Calculated properties

1. gaseous ZrH(NHMe)3, name: hydridotris(methylamido)zirconium: G0W0@ωB97X-D3(BJ)//ωB97X-D3(BJ) (remark: not checked against measurements) binding energy of occupied level 7, counted from the highest, with levels of like energy grouped 14.8 eV, binding energy of occupied level 8, counted from the highest, with levels of like energy grouped 16.0 eV, binding energy of occupied level 9, counted from the highest, with levels of like energy grouped 21.3 eV, binding energy of occupied level 10, counted from the highest, with levels of like energy grouped 26.4 eV, binding energy of occupied level 11, counted from the highest, with levels of like energy grouped 36.0 eV
2. 4H-SiC, Cl atom occupying a C lattice site complexed with a P atom occupying a Si lattice site, 4H polytype, charge -1, spin 1/2, on the hexagonal site of C and the quasi-cubic site of Si, about C1 symmetry, nucleus: Si with 3 C at 1.83 to 1.84 Å and 1 Cl at 2.41 Å, with the most spin: DD-PBE0 on HSE06 geometries N↑ − N↓ in the atom's Voronoi cell 0.286 electrons
3. free-standing Hf₀.₅Zr₀.₅O₂ slab (parent phase: monoclinic P21/c, orientation: (011), cation layers: 8), Hf and Zr in alternate planes, with 1 × (O added as a peroxide) on each face per 38 Å² cell: HSE06 on r²SCAN+rVV10 geometries (remark: not checked against measurements; the k-mesh can miss a band edge) EA (bulk band edge, higher-vacuum-level surface) 3.01 eV, bulk-referenced electron affinity (lower-vacuum-level side) 2.85 eV
4. α-quartz SiO₂ in P3₂21, Ga atom occupying a Si lattice site complexed with a Ga atom occupying a Si lattice site, charge -1, spin 1/2, about C1 symmetry, nucleus: O with 1 Si at 1.58 Å and 1 Ga at 1.78 Å, 2.91 Å from the atom with the most spin: DD-PBE0 on HSE06 geometries isotropic hyperfine interaction with the oxygen-17 nucleus -1.88 MHz, ¹⁷O anisotropic HFCC A_aniso (A∥ = A_iso + 2A_aniso) -3.08 MHz, ¹⁷O nuclear quadrupole coupling e²Qq/h -5.17 MHz, N↑ − N↓ in the atom's Voronoi cell 0.014 electrons
5. gaseous Pd(NH2)(acac), name: (acetylacetonato)(amido)palladium: PBE0-D3(BJ)//ωB97X-D3(BJ) (remark: not checked against measurements) vertical IP 8.05 eV, AIE 7.32 eV, EA (vertical) 0.90 eV, EA (adiabatic) 1.46 eV, vertical detachment energy of the anion 2.08 eV
6. N vacancy with added H and F near the interface of Al2O3 on GaN(0001), 1.5 Å into the GaN from interface 1, the Ga face, (0001), of GaN against Al2O3: HISS (remark: one site in one model; shallow levels aren't counted; its depth differs with its charge) preferred charge state in the p-type limit (Fermi level at the GaN VBM) 3 e, q (E_F at GaN CBM) -1 e
7. a-InGaZnO₄ (6.9 OH/nm²), surface O atom (bonded to Ga and In, and to Ta of the adsorbate; 0.4 Å below the adsorbate-free surface's top heavy atom) beside the adsorbed product of the step O-H* + Ta(NtBu)(NEt2)3 → O-Ta(NtBu)(NEt2)2* + HNEt2, coverage 0.86 per nm²: r²SCAN on r²SCAN+rVV10 geometries (remark: one small patch, and a learned potential made the glass; the surface is metastable, as it has a lower form; the product may have lower forms) Bader atomic charge q(O) in the electronic ground state -1.27 e, Bader atomic charge q(O) in the core-hole final state, hole charge counted -0.78 e
8. amorphous oxide of Ga and Zn in the atomic ratio 1:2, O atom (bonded to 2 Ga and 1 Zn; to 2 Ga and 2 Zn without the defect; 3.25 Å from the defect) at an O vacancy (charge +2; the missing O was bonded to 1 Ga and 2 Zn; nearest metals Zn at 1.9 Å, Ga at 2.2 Å, Zn at 2.6 Å, Ga at 3.2 Å and Ga at 3.9 Å): r2SCAN (remark: not checked against measurements; a learned potential made the glass; includes a lasting rearrangement of the glass; without the cell's charged background, about 0.2 eV higher per unit of positive charge; with the core hole its sign may differ) initial-state O 1s core-level binding energy shift relative to the O average in the defect-free film -0.18 eV, initial-state ΔBE(O 1s) vs. the same atom without the defect 0.09 eV
9. amorphous HfO2 with 6.7 F per nm², ligand transfer F* + B(CH3)3 → CH3* + BF(CH3)2, which hands CH3 to a top Hf atom (originally bonded to 5 F and 1 O), 1.19 nm² cell: transition-state theory on ωB97M-V//r²SCAN+rVV10 (remark: r2SCAN+rVV10 missed its lab check on barriers; a lower path may exist; one patch of a glass that a learned potential made; the products lie above the transition state; the surface is metastable, as it has a lower form) log10 of the rate per empty site in s⁻¹ for gas-phase reactant at 1 Torr crossing the barrier at 150 °C -4.5, log10 of the rate per empty site in s⁻¹ for gas-phase reactant at 1 Torr crossing the barrier at 250 °C -3.7, log10 of the rate per empty site in s⁻¹ for gas-phase reactant at 1 Torr crossing the barrier at 350 °C -3.1, log10 of the unimolecular rate constant in s⁻¹ at 150 °C, adsorbed state to transition state 1.9, log10 of the unimolecular rate constant in s⁻¹ at 250 °C, adsorbed state to transition state 4.0, log10 of the unimolecular rate constant in s⁻¹ at 350 °C, adsorbed state to transition state 5.5
10. clean GaSb(110), reaction SbH3(g) → SbH2* + H* (dissociative adsorption; SbH2 goes to the Ga atom and H to the Sb atom) at two bonded surface atoms (bare Ga and bare Sb), 1.58 nm² cell: r²SCAN+rVV10 interatomic distance of the newly created Sb-Ga bond in the reaction product 2.65 angstrom, interatomic distance of the newly created H-Sb bond in the reaction product 1.77 angstrom
11. β-Si3N4(0001) with 6.0 NH2 and 6.0 NH per nm², C atom (in a molecule with no bond to the surface; bonded to 3 H and N; one of 4 alike) of intact adsorbed Zr(NEtMe)4, coverage 0.67 per nm²: HSE06 ΔSCF on r²SCAN+rVV10 geometries (remark: not checked against measurements) C 1s CLS relative to gas-phase Zr(NEtMe)4 reference (C bonded to 3 H and N, mean over 4 atoms) -1.11 eV
12. H interstitial in amorphous Ga-Zn-O (Ga:Zn = 1:1), 162-atom sample no. 3: DD-PBE0 + transition-state theory with r²SCAN prefactors (remark: a learned potential made the glass; the activation energy is too high, to judge by measurements) log10 of the pre-exponential factor of the diffusion coefficient in cm²/s, q = +1, from 100 to 400 °C -0.2
13. atomistic model 3 of SiO₂ on the (001) surface of silicon, O atom (bonded to 2 Si at 1.61 to 1.65 Å with an angle of 162°; 4.6 Å from the defect's centre; 0.6 Å into the amorphous SiO2 from the interface) at a Si vacancy with added H (charge +1; 3.1 Å into the Si from the interface) in a stack: HSE06 (remark: one small model of the interface; atoms move off their sites) ground-state intrinsic atomic orbital (IAO) charge on the oxygen atom -0.89 e
14. the gas-phase abstraction Ni(Me-amd)2 + CH3 → Ni(CH3NC(CH3)NCH2)(Me-amd) + CH4, Me-amd: N,N'-dimethylacetamidinate: transition-state theory with Eckart tunneling on ωB97M-V//ωB97X-D3(BJ) (remark: not checked against measurements) log₁₀ reaction probability per collision (100 °C, high-pressure limit) -7.8, log₁₀ reaction probability per collision (200 °C, high-pressure limit) -7.0, log₁₀ reaction probability per collision (300 °C, high-pressure limit) -6.5, log₁₀ reaction probability per collision (400 °C, high-pressure limit) -6.0
15. h-BN in P6₃/mmc, Al atom occupying a B lattice site complexed with a B-on-N antisite, at the measured lattice, charge -1, spin 1/2, about Cs symmetry, nucleus: B with 3 N at 1.53 to 1.59 Å and 1 B at 1.82 Å, 1.82 Å from the atom with the most spin: DD-PBE0 on HSE06 geometries ¹¹B isotropic HFCC -12.9 MHz, ¹¹B anisotropic hyperfine constant b (A∥ = a + 2b) 2.16 MHz, ¹¹B quadrupolar coupling constant C_Q 0.69 MHz, N↑ − N↓ in the atom's Voronoi cell 0.005 electrons
16. the gas-phase ligand exchange Ir(Me-amd)(CO)2 + Zn(C2H5)2 → Ir(C2H5)(CO)2 + Zn(Me-amd)(C2H5), Me-amd: N,N'-dimethylacetamidinate: PBE0-D3(BJ)//ωB97X-D3(BJ) (remark: not checked against measurements) enthalpy change of the reaction at 298 K 53.8 kJ/mol
17. (010) β-Ga₂O₃ hydroxylated to 5.8 bridging and 5.8 terminal OH/nm², surface Ga atom (bonded to 4 O, and to 2 O of the adsorbate; 1.9 Å below the adsorbate-free surface's top heavy atom) beside the adsorbed product of the step OH* + HCOOH → O2CH* + H2O, coverage 0.73 per nm²: r²SCAN+rVV10 (remark: the product may have lower forms) shortest Ga-O bond distance 1.90 angstrom, Ga-O bond length (max) 1.99 angstrom, shortest Ga(surface)–O(adsorbate) bond length 2.06 angstrom, longest Ga–O(ads) bond length 2.12 angstrom
18. TiN(111) with NH adsorbed at 100% of the lattice positions that the next N atoms would occupy, Al atom (bonded to 3 C, and to N of the surface) of intact adsorbed AlEt3, coverage 1.08 per nm²: r²SCAN ΔSCF on r²SCAN+rVV10 geometries (remark: its lab check passed, but had no case like this; an idealized termination; its calibration, in a metal, may not carry over; the hole is probably overscreened in this small cell) Al 2p3/2 core-level binding energy relative to E_F (calibrated against one experimental peak) 72.53 eV
19. the reaction Si3H8* → SiH3SiHSiH3* + H* on Si-terminated TaSi2(10-12) precovered with 15.7 F per nm², 1.53 nm² cell: rev-vdW-DF2 (remark: this method missed its lab check on clean surfaces' barriers; the layer has a lower arrangement that the search missed; the surface itself rearranges; counts from the reactant's rearranged layer; the top may be too high, as its layer is in a higher form than the reactant's; the search may have missed a lower arrangement of the layer; may include a further rebuilding of the surface) saddle-point energy with respect to the gaseous reactant 0.85 eV
20. gas-phase dissociative ionization e⁻ + Sn(OH)(Me-amd) → Sn(Me-amd) + OH⁺ + 2 e⁻, Me-amd: N,N'-dimethylacetamidinato: CCSD(T)//ωB97X-D3(BJ) (remark: not checked against measurements) thermochemical threshold at 0 K 16.90 eV
21. diamond(111), with one H on each top C atom, after adsorbing 2.3 H per nm², 0.88 nm² cell: r²SCAN+rVV10 (remark: a rebuilt layer, which a real surface needn't reach; from a provisional projection) mean ICOHP in the starting surface of the carbon–carbon back bonds that remain intact, surface C subsequently bonded to 1 added H -10.73 eV, mean ICOHP of remaining carbon–carbon back bonds after the modification at surface C attached to 1 added H -10.56 eV
22. otherwise saturated Cl/Si(001)-(2×1) surface, reaction P(SiH3)3(g) → P(SiH3)2* + SiH3* (dissociative adsorption) at the two atoms of one dimer (bare Si and bare Si), 2.36 nm² cell: transition-state theory on rev-vdW-DF2//r²SCAN+rVV10 (remark: r2SCAN+rVV10 missed its lab check on barriers) common logarithm of the rate coefficient in s⁻¹ for reaction from the adsorbed state at T = 1000 °C 11.2
23. gaseous C2F5CN, name: pentafluoropropionitrile: binary-encounter-Bethe (BEB) theory on G0W0 levels//ωB97X-D3(BJ) (remark: not checked against measurements) electron-impact TICS at 15 eV 0.0934 Å², electron-impact TICS at 20 eV 1.33 Å², electron-impact TICS at 30 eV 4.64 Å², electron-impact TICS at 50 eV 8.62 Å², electron-impact TICS at 70 eV 10.3 Å², electron-impact TICS at 100 eV 11.1 Å²
24. amorphous oxide of In and Zn in the atomic ratio 1:5, O atom (bonded to 4 Zn; 2.69 Å from the defect) at two interstitial H from a split H2 (charge 0; as one H on metal and a hydroxyl; the metals nearest to either H are Zn at 1.7 Å, Zn at 1.7 Å, Zn at 2.3 Å, Zn at 2.4 Å and Zn at 2.6 Å): r2SCAN (remark: not checked against measurements; a learned potential made the glass; with the core hole its sign may differ) initial-state O 1s core-level binding energy shift relative to the O average in the defect-free film -0.35 eV, initial-state ΔBE(O 1s) vs. the same atom without the defect -0.65 eV
25. β-ZrF₄(100) surface, ligand transfer F* + Al(CH3)3 → CH3* + AlF(CH3)2, which hands CH3 to a top Zr atom (originally bonded to 6 F; already with 1 CH3 in place of as many F), 1.54 nm² cell: r²SCAN+rVV10 ΔZPE of activation from the adsorbed state -0.02 eV, ΔZPE of the transition state relative to the separated reactants 0.03 eV, zero-point energy correction to the pre-reaction adsorption energy 0.05 eV
26. single selenium atom on a suspended graphene membrane with one six-membered ring removed and the 6 pore-rim atoms replaced by oxygen, at the transition state for passing through: r²SCAN+rVV10 guest harmonic frequency ω (highest mode, sheet held rigid) 110 cm^-1, guest harmonic frequency ω (mode 2 in descending order, sheet held rigid) 109 cm^-1
27. amorphous InGaZnO_x (In/Ga/Zn molar ratio 3/2/1), O atom (bonded to 3 In and 1 Zn; 3.25 Å from the defect) at an O vacancy (charge 0; the missing O was bonded to 1 In, 1 Ga and 1 Zn; nearest metals Zn at 1.6 Å, Ga at 1.6 Å, In at 2.2 Å, Ga at 3.2 Å and Ga at 3.7 Å): r2SCAN (remark: such values missed their lab check; a learned potential made the glass; the sign means little, as η is near 1) C_Q(¹⁷O) -2.56 MHz, asymmetry parameter of the nuclear quadrupole interaction 0.90
28. F on N's site with added H near the interface of Si3N4 on the polar faces of GaN, 6.1 Å into the GaN from interface 1, the Ga face, (0001), of GaN against Si3N4: HSE06 (remark: one site in one model; not checked against measurements) dissociation energy for release of a free H atom, defect charge q = +2 in both initial and final states 0.57 eV, dissociation energy for release of a free H atom, defect charge q = +1 in both initial and final states 2.61 eV, binding energy with respect to free atomic hydrogen (positive if favorable) for a Fermi level at the GaN valence band edge 3.09 eV, binding energy relative to an isolated H atom with the Fermi level at midgap of GaN (positive = bound) 1.48 eV, E_b vs. free H atom (E_F = E_c of GaN, > 0 if bound) 1.72 eV
29. MoSi₂ in I4/mmm, Cl interstitial, most stable site, Cl next to 2 Mo and 6 Si: r2SCAN (remark: rough, from a coarse k-mesh) trace of the relaxation volume tensor 25.1 Å3
30. gaseous SeH(NEtMe), name: (ethylmethylamido)hydridoselenium: G0W0@ωB97X-D3(BJ)//ωB97X-D3(BJ) binding energy of occupied level 1, counted from the highest, with levels of like energy grouped 8.9 eV, binding energy of occupied level 2, counted from the highest, with levels of like energy grouped 9.2 eV, binding energy of occupied level 3, counted from the highest, with levels of like energy grouped 11.6 eV, binding energy of occupied level 4, counted from the highest, with levels of like energy grouped 12.8 eV, binding energy of occupied level 5, counted from the highest, with levels of like energy grouped 12.9 eV, binding energy of occupied level 6, counted from the highest, with levels of like energy grouped 13.3 eV
31. interstitial H near the interface of Si3N4 on Si(111), 1.3 Å into the amorphous Si3N4 from interface 2, bonded to 1 N at charge +1, bonded to 1 N at charge -1: r2SCAN (remark: one site in one model; its rebonding leaves an atom further out short of a bond; the H stays a proton, with its electrons on the stack's own atoms; the same calculation in HSE06 missed its lab check) E_t − E_v (+1/0), Si 0.60 eV
32. clean InAs(111)B-2×2, reaction Sb2(g) → Sb2* (adsorption of a growth species), 1.92 nm² cell: r²SCAN+rVV10 (remark: not checked against measurements; a bond of the slab itself opens) adsorbate binding energy E_b (negative if bound) -1.45 eV